Simulation summary

Q: What does rev-vdW-DF2//r2SCAN+rVV10 give for the reaction N(g) → N(surface) on initially bare Ge(100), with buckled dimers (p(2×2)), after adsorbing 3.1 N per nm² (1.28 nm² cell) (remark: r2SCAN+rVV10 missed its lab check on metals; a rebuilt layer, which a real surface needn't reach)?
A: The ΔE$_{r}$ averaged over coverage from 0 to this value is -5.01 eV.

Q: What does RPBE//r2SCAN+rVV10 give for the reaction HBr(g) → Br(surface) + 1/2 H2(g) on initially bare Si0.5Ge0.5(100), with buckled dimers (p(2×2)), after adsorbing 9.8 Br per nm² (1.23 nm² cell) (remark: r2SCAN+rVV10 missed its lab check on metals; a rebuilt layer, which a real surface needn't reach; one random arrangement of the alloy)?
A: The ΔE$_{r}$ averaged over coverage from 0 to this value is -0.72 eV.

Task: estimate the HSE06//r2SCAN+rVV10 result for the reaction HF(g) → HF(surface, split or whole) on initially bare monoclinic ZrO$_{2}$ ($\bar{1}$11) surface at a HF coverage of 6.8 nm⁻² (1.33 nm² supercell) (remark: not checked against measurements; a rebuilt layer, which a real surface needn't reach).
Answer: ΔE$_{r}$ averaged over coverage from 0 to this value -1.60 eV and ΔE$_{r}$ averaged over the coverage interval starting at 5.3 nm⁻² and ending at this coverage -1.56 eV

Q: What does rev-vdW-DF2//r2SCAN+rVV10 give for the reaction HCl(g) → Cl(surface) + 1/2 H2(g) on initially bare Al(100), after adsorbing 12.6 Cl per nm² (1.27 nm² cell) (remark: r2SCAN+rVV10 missed its lab check; a rebuilt layer, which a real surface needn't reach)?
A: The ΔE$_{r}$ averaged over coverage from 0 to this value is -1.37 eV.

Q: What does RPBE//r2SCAN+rVV10 give for the reaction H(surface) + HCl(g) → Cl(surface) + H2(g) on Si(111), with one H on each top Si atom, after replacing 0.9 H per nm² by Cl (1.15 nm² cell) (remark: r2SCAN+rVV10 missed its lab check on metals)?
A: The ΔE$_{r}$ averaged over coverage from 0 to this value is -0.65 eV.

Q: What does RPBE//r2SCAN+rVV10 give for the reaction H(g) → H(surface) on initially bare Ir(111), after adsorbing 3.9 H per nm² (0.76 nm² cell) (remark: r2SCAN+rVV10 missed its lab check)?
A: The ΔE$_{r}$ averaged over coverage from 0 to this value is -2.68 eV.

Q: What does r2SCAN+rVV10 give for the reaction NH2(surface) + HCl(g) → Cl(surface) + NH3(g) on NH$_{2}$/NH-terminated β-Si$_{3}$N$_{4}$(0001) (6.0/6.0 per nm²) after swapping 6.0 NH$_{2}$ per nm² for Cl (1.50 nm² supercell) (remark: not checked against measurements)?
A: The ΔE$_{r}$ averaged over coverage from 0 to this value is -0.36 eV and the ΔE$_{r}$ averaged over the coverage interval starting at 4.0 nm⁻² and ending at this coverage is -0.24 eV.

Task: estimate the RPBE//r2SCAN+rVV10 result for the reaction HF(g) → HF(surface, split or whole) on TiO$_{2}$(101) (anatase, initially bare) after HF adsorption to a surface coverage of 3.4 per square nanometer (1.16 nm² supercell) (remark: not checked against measurements; a rebuilt layer, which a real surface needn't reach).
Answer: ΔE$_{r}$ averaged over coverage from 0 to this value -0.78 eV and ΔE$_{r}$ averaged over the coverage interval starting at 2.6 nm⁻² and ending at this coverage -0.89 eV

Task: estimate the HSE06//r2SCAN+rVV10 result for the reaction HCl(g) → HCl(surface, split or whole) on rearranged OH-bearing amorphous SiO$_{2}$ surface at an adsorbed HCl coverage of 2.8 nm⁻² (1.45 nm² supercell) (remark: not checked against measurements; a rebuilt layer, which a real surface needn't reach; one patch of a glass that a learned potential made).
Answer: ΔE$_{r}$ averaged over coverage from 0 to this value -0.38 eV and ΔE$_{r}$ averaged over the coverage interval starting at 1.4 nm⁻² and ending at this coverage -0.27 eV

Task: estimate the r2SCAN+rVV10 result for the reaction HF(g) → HF(surface, split or whole) on initially bare MgO(100), after adsorbing 8.5 HF per nm² (1.41 nm² cell) (remark: not checked against measurements; a rebuilt layer, which a real surface needn't reach).
Answer: ΔE$_{r}$ averaged over coverage from 0 to this value -1.88 eV and ΔE$_{r}$ averaged over the coverage interval starting at 5.7 nm⁻² and ending at this coverage -1.69 eV

Q: What does RPBE//r2SCAN+rVV10 give for the reaction HF(g) → HF(surface, split or whole) on initially bare amorphous HfO$_{2}$ surface at an adsorbed HF coverage of 10.0 nm⁻² (1.20 nm² supercell) (remark: not checked against measurements; a rebuilt layer, which a real surface needn't reach; one patch of a glass that a learned potential made)?
A: The ΔE$_{r}$ averaged over coverage from 0 to this value is -1.01 eV and the ΔE$_{r}$ averaged over the coverage interval starting at 7.5 nm⁻² and ending at this coverage is -0.62 eV.

Task: estimate the RPBE//r2SCAN+rVV10 result for the reaction 1/2 F2(g) → F(surface) on F-covered AlN(10$\bar{1}$0) at a coverage of 19.4 F atoms/nm², starting from the clean surface (0.93 nm² supercell) (remark: not checked against measurements; a rebuilt layer, which a real surface needn't reach).
Answer: ΔE$_{r}$ averaged over coverage from 0 to this value -3.42 eV and ΔE$_{r}$ averaged over the coverage interval starting at 13.0 nm⁻² and ending at this coverage -2.93 eV

Task: estimate the r2SCAN+rVV10 result for the reaction O(g) → O(surface) on Cu(111) slab, initially bare, with O surface coverage of 27.3 atoms per square nanometre (0.66 nm² supercell) (remark: this method missed its lab check; a rebuilt layer, which a real surface needn't reach).
Answer: ΔE$_{r}$ averaged over coverage from 0 to this value -4.33 eV

Q: What does rev-vdW-DF2//r2SCAN+rVV10 give for the reaction 1/2 F2(g) → F(surface) on W(110) slab, initially bare, with F surface coverage of 28.3 atoms per square nanometre (0.85 nm² supercell) (remark: r2SCAN+rVV10 missed its lab check; a rebuilt layer, which a real surface needn't reach)?
A: The ΔE$_{r}$ averaged over coverage from 0 to this value is -3.51 eV and the ΔE$_{r}$ averaged over the coverage interval starting at 21.2 nm⁻² and ending at this coverage is -3.17 eV.

Task: estimate the rev-vdW-DF2//r2SCAN+rVV10 result for the reaction HBr(g) → HBr(surface, split or whole) on HBr-adsorbed InP(110) (surface density 2.0 HBr nm⁻², no preadsorbed species) (1.47 nm² supercell) (remark: r2SCAN+rVV10 missed its lab check on metals).
Answer: ΔE$_{r}$ averaged over coverage from 0 to this value -1.67 eV and ΔE$_{r}$ averaged over the coverage interval starting at 0.7 nm⁻² and ending at this coverage -1.72 eV

Q: What does r2SCAN+rVV10 give for the reaction HCl(g) → Cl(surface) + 1/2 H2(g) on Ru(0001) slab, initially bare, with Cl surface coverage of 11.9 atoms per square nanometre (0.76 nm² supercell) (remark: this method missed its lab check)?
A: The ΔE$_{r}$ averaged over coverage from 0 to this value is -1.09 eV.

Q: What does HSE06//r2SCAN+rVV10 give for the reaction O(surface) + 2 HBr(g) → 2 Br(surface) + H2O(g) on initially bare α-Al2O3(0001), after replacing 2.9 O per nm² by 2 Br each (1.37 nm² cell) (remark: not checked against measurements; a rebuilt layer, which a real surface needn't reach)?
A: The ΔE$_{r}$ averaged over coverage from 0 to this value is -1.44 eV and the ΔE$_{r}$ averaged over the coverage interval starting at 0.7 nm⁻² and ending at this coverage is -1.36 eV.

Task: estimate the r2SCAN+rVV10 result for the reaction HF(g) → F(surface) + 1/2 H2(g) on F-covered GaN(10$\bar{1}$0) at a coverage of 2.0 F atoms/nm², starting from the clean surface (0.99 nm² supercell) (remark: not checked against measurements).
Answer: ΔE$_{r}$ averaged over coverage from 0 to this value -0.27 eV

Task: estimate the r2SCAN+rVV10 result for the reaction S(surface) + O2(g) → 2 O(surface) + 1/2 S2(g) on single-layer MoS$_{2}$ after substitution of 2 O for each of 2.9 S atoms per nm² (1.40 nm² supercell) (remark: not checked against measurements; a rebuilt layer, which a real surface needn't reach; this coverage is unstable against its neighbours, or a lower structure was missed).
Answer: ΔE$_{r}$ averaged over coverage from 0 to this value -1.13 eV

Task: estimate the HSE06//r2SCAN+rVV10 result for the reaction HF(g) → F(surface) + 1/2 H2(g) on clean C(100)-(2×1) surface of diamond, with symmetric dimers, after uptake of 19.8 F atoms/nm² (1.01 nm² supercell) (remark: r2SCAN+rVV10 missed its lab check on metals; a rebuilt layer, which a real surface needn't reach; r2SCAN+rVV10's magnetism here may be an artefact; this coverage is unstable against its neighbours, or a lower structure was missed).
Answer: ΔE$_{r}$ averaged over coverage from 0 to this value -0.11 eV

Task: estimate the r2SCAN+rVV10 result for the reaction HF(g) → HF(surface, split or whole) on reconstructed fluorinated β-Ga$_{2}$O$_{3}$(010) with terminal and bridging F after adsorption of 5.8 HF/nm² (1.37 nm² supercell) (remark: not checked against measurements; a rebuilt layer, which a real surface needn't reach).
Answer: ΔE$_{r}$ averaged over coverage from 0 to this value -1.13 eV and ΔE$_{r}$ averaged over the coverage interval starting at 4.4 nm⁻² and ending at this coverage -1.03 eV

Task: estimate the r2SCAN+rVV10 result for the reaction F(g) → F(surface) on F-covered NiAl(110) at a coverage of 1.1 F atoms/nm², starting from the clean surface (0.92 nm² supercell) (remark: this method missed its lab check).
Answer: ΔE$_{r}$ averaged over coverage from 0 to this value -4.66 eV

Task: estimate the r2SCAN+rVV10 result for the reaction HBr(g) → Br(surface) + 1/2 H2(g) on Br-covered TiN(100) at a coverage of 2.8 Br atoms/nm², starting from the clean surface (0.71 nm² supercell) (remark: not checked against measurements).
Answer: ΔE$_{r}$ averaged over coverage from 0 to this value -1.88 eV

Q: What does RPA@PBEsol//r2SCAN+rVV10 give for the reaction HCl(g) → HCl(surface, split or whole) on initially bare wurtzite ZnO(10-10), after adsorbing 6.0 HCl per nm² (1.34 nm² cell) (remark: not checked against measurements)?
A: The ΔE$_{r}$ averaged over coverage from 0 to this value is -1.82 eV.